First-principles data

With B3LYP, we obtain for ClBr [P21/c] a calculated Eg of 2.83 eV.
Calculations on Mg4ZnSeTe4 [Cm] (+2.25% biaxial strain in the (001) plane, other dimensions held) with HSE06 yield a calculated Eg of 2.70 eV.
With PBEsol, we obtain for TiZr2C2 [Immm] (+3% biaxial strain in the (001) plane) a calculated Eg of 0.00 eV.
With r²SCAN, we obtain for tetragonal MgTl₂Cl₂I₂ [I4/mmm] (under an applied pressure of 1.5 GPa) a calculated Eg of 3.45 eV.